Simulation summary

Q: What does r2SCAN meta-GGA give for an O vacancy with one H inside, in amorphous InGaSnZnO of composition In:Ga:Sn:Zn = 2:1:1:2 (q = +1, d(H–Ga) = 1.70 Å, d(H–In) = 1.97, 2.25 Å, nearest H···O = 2.66 Å) (remark: a learned potential made the glass; this method's wavenumbers just missed their lab check)?
A: The highest harmonic wavenumber of H is 1515 cm-1 and the Bader charge of H is -0.50 e.

Q: What does RPBE on r2SCAN geometries give for Mn migration by the vacancy mechanism in Ni2Al3 (space group P-3m1) (on Ni's site, paired with a vacancy of Ni, rich limits set by the pure elements or spontaneous vacancies, ignoring other compounds) (remark: the same calculation in r2SCAN missed its lab check; the whole cell distorts, so it may depend on the cell's size; diffusion in real samples may be far faster)?
A: The activation energy of diffusion with equilibrium vacancies (Ni-rich) is 4.07 eV and the activation energy of diffusion with equilibrium vacancies (Al-rich) is 2.58 eV.

Task: estimate the harmonic transition-state theory on RPBE//rev-vdW-DF2 result for the reaction CH3CH2I* → CH2CH2I* + H* on Rh(111) precovered with 6.0 Cl per nm² (1.01 nm² cell).
Answer: log10 of the forward rate constant in s⁻¹ (200 °C) -4.5, log10 of the forward rate constant in s⁻¹ (300 °C) -1.7, log10 of the forward rate constant in s⁻¹ (400 °C) 0.3 and log10 of the backward rate constant in s⁻¹ (300 °C, per site at unit coverages) 9.1

Q: What does HSE06 hybrid DFT give for the Bi–S complex (BiGe–SGe) in Ge (at the measured lattice, charge 0, spin 1/2, about Cs symmetry, nucleus: Ge with 4 Ge at 2.45 Å, 4.0 Å from the atom with the most spin, mean of 2 alike) (remark: this charge is never the stable one; sensitive to the k-mesh)?
A: The net spin on the atom (in its Voronoi cell) is 0.040 electrons, the net s spin on the atom (in its PAW sphere) is 0.007 electrons, the net p spin on the atom (in its PAW sphere) is 0.014 electrons and the net d spin on the atom (in its PAW sphere) is 0.002 electrons.

Q: What does HSE06 hybrid DFT give for the Ti–F complex (Ti_Si–F_i) in 4H-SiC (4H polytype, charge 0, spin 1/2, on the quasi-cubic site of Si, about Cs symmetry, nucleus: Ti with 1 F at 1.87 Å, 4 C at 1.99 to 2.20 Å and 3 Si at 2.53 to 2.58 Å, part of the defect and with the most spin) (remark: this charge is never the stable one)?
A: The net spin on the atom (in its Voronoi cell) is 0.664 electrons, the net s spin on the atom (in its PAW sphere) is 0.005 electrons, the net p spin on the atom (in its PAW sphere) is 0.009 electrons and the net d spin on the atom (in its PAW sphere) is 0.623 electrons.

Task: estimate the r2SCAN meta-GGA result for the F–O complex (F_i–O_i) in Si (N↑ − N↓ equivalent to 1 μB at q = 0 and 0 μB at q = -1, higher-lying local minimum at q = -1) (remark: one charge is never the lowest (negative U); one charge would lose its carrier to a band; such values missed their lab check).
Answer: relaxation energy (charge 0, from the geometry of charge -1) 0.12 eV, Huang Rhys factor (charge 0, from the geometry of charge -1) 5.5, effective phonon energy (charge 0, along the 0/-1 configuration coordinate) 22 meV, relaxation energy (charge -1, from the geometry of charge 0) 0.08 eV, Huang Rhys factor (charge -1, from the geometry of charge 0) 3.6 and effective phonon energy (charge -1, along the 0/-1 configuration coordinate) 21 meV

Q: What does rev-vdW-DF2 give for solid Y(C13H28N3)3 (C13H28N3 has SMILES CC(C)N=C([N-]C(C)C)N(C(C)C)C(C)C) (molecular crystal, P21/c symmetry, primitive-cell Z = 4, hypothetical structure with the Ce analogue as template)?
A: The mean Y-N bond length is 2.386 Å, the shortest intermolecular H-H contact is 2.09 Å, the shortest intermolecular C-H contact is 2.77 Å and the shortest intermolecular C-C contact is 3.45 Å.

Q: What does HSE06 ΔSCF on r2SCAN+rVV10 geometries give for a surface Hf atom (bonded to 6 O, and to O of the adsorbate; 2.0 Å below the adsorbate-free surface's top heavy atom) beside intact adsorbed H2O on hydroxyl-terminated monoclinic HfO2 (-111) (terminal OH: 2.3 nm⁻², bridging OH: 2.3 nm⁻², H2O: 2.3 nm⁻²) (coverage 0.76 × 10¹⁴ cm⁻²) (remark: its lab check passed, but had no case like this; its calibration, in a metal, may not carry over; less sure for a transition metal in a compound)?
A: The core-level Hf 4f7/2 binding energy (from the vacuum level of the adsorbate-free surface, calibrated to one measured line) is 21.11 eV.